First-principles data

- purple plague (gold dialuminide), (311)-oriented surface, 16.3 Å slab: r²SCAN+SOC average DOS within approximately ±0.2 eV of the Fermi level 0.374 states/eV per atom